Formula & Space group & Case & Functional & Remark & Result \\
\hline
WSeTe & - & sheet & PBEsol & - & electron affinity χ 3.61 eV \\
AlFe2Sc3O9 & Cmmm & - & PBEsol & - & volume per atom 9.6 A^3/atom \\
Y2InGaO6 & P-6m2 & at 2 GPa & HSEsol & - & calculated energy gap 3.88 eV \\
Bi2FeAlO6 & R3 & - & r2SCAN & not the ground state & E_form -1.89 eV/atom \\
MoSnS4 & P-6m2 & -1% biaxial strain parallel to (0001) & B3LYP & - & calculated energy gap 1.19 eV \\
Co2Fe2N & P4/mmm & +1.6% biaxial strain parallel to (001) & PBE & - & electronic DOS in a window of about ±0.2 eV centered on the Fermi energy 0.911 states/eV per atom; degree of spin polarisation around EF -57.56 %; largest local magnetic moment (spin contribution) 2.299 μ_B; E_strained − E_unstrained 6.117 meV per atom; half-trace of the in-plane stress tensor (compression negative) 5.672 GPa \\
WMo & C2/m & +1.5% uniaxial strain along [010], other dimensions held & EAM (force field) & - & E_strained − E_unstrained 5.167 meV per atom; tension-positive uniaxial stress 6.880 GPa \\
Ti2BiLiO6 & R3 & +1% biaxial strain parallel to (0001) & SevenNet-0 (machine-learned potential) & - & E_strained − E_unstrained 1.665 meV per atom; half-trace of the in-plane stress tensor (compression negative) 2.240 GPa \\
HfC & P63mc & - & PBEsol & - & volume per atom 15.5 A^3/atom \\
Hf4P2Se3OCl2 & - & freestanding sheet & HSE06@PBE & doubtful & electron affinity χ 4.46 eV \\
ZrKPBr2 & P-6m2 & - & PBE & - & hole effective mass mh* harmonically averaged over directions 1.181 mₑ \\
Zr2LaNaO6 & Fm-3m & - & WC & doubtful: it includes the strain energy of another functional's geometry & energy relative to the Cm phase 102.2 meV per atom \\